3C-silicon carbide (space group F-43m), Co in an interstitial position (Co_{i}), RTA at 300 K, q = +1, S = 2/2, n_def = 1×10²⁰ cm⁻³, without phonon–carrier scattering
functional: HSE06 (partly with r²SCAN force constants) + T-matrix and Boltzmann transport
remark: the same calculation in r2SCAN missed its lab check on dopants that give free carriers; the defect's scattering is probably a little low; leaves out scattering by the defect's spin or reorientation; may not be converged in the phonon mesh; from a small supercell, whose images affect the defect strongly
50% accumulation frequency of the lattice thermal conductivity: 2.1 THz
phonon mean free path (MFP) at which cumulative κ reaches 50% of the total: 2400 nm

gallium(III) nitride, La substitutional on Ga (LaGa), 1 × 10²⁰ cm⁻³ defects in the +1 charge state, 1 unpaired electron each, at 300 K in the relaxation time approximation, excluding scattering by free carriers
functional: r²SCAN + T-matrix and Boltzmann transport
remark: this method missed its lab check on dopants that give free carriers; the defect's scattering is probably a little low; leaves out scattering by the defect's spin or reorientation; rough, as its electronic state depends on the k-points; sensitive to a small gap between the defect's levels
50% accumulation frequency of the lattice thermal conductivity: 4.1 THz
phonon mean free path (MFP) at which cumulative κ reaches 50% of the total: 110 nm

aluminum nitride, Ta substitutional on Al (TaAl), 1 × 10²⁰ cm⁻³ defects in the +1 charge state, 1 unpaired electron each, at 300 K in the relaxation time approximation, excluding scattering by free carriers
functional: HSE06 (partly with r²SCAN force constants) + T-matrix and Boltzmann transport
remark: the same calculation in r2SCAN missed its lab check on dopants that give free carriers; the defect's scattering is probably a little low; leaves out scattering by the defect's spin or reorientation; from a small supercell, whose images affect the defect strongly; the force constants are rough
50% accumulation frequency of the lattice thermal conductivity: 7.2 THz
phonon mean free path (MFP) at which cumulative κ reaches 50% of the total: 43 nm

indium gallium zinc oxide (space group R3m), Pt substitutional on Ga (PtGa), ordered structure, neutral charge state, 2S = 1, defect density 1×10²⁰ cm⁻³, 300 K, relaxation-time approximation
functional: PBEsol (partly with r²SCAN force constants) + T-matrix and Boltzmann transport
remark: the same calculation in r2SCAN missed its lab check; leaves out scattering by the defect's spin or reorientation; the real, disordered material conducts heat much less well
50% accumulation frequency of the lattice thermal conductivity: 1.2 THz
phonon mean free path (MFP) at which cumulative κ reaches 50% of the total: 180 nm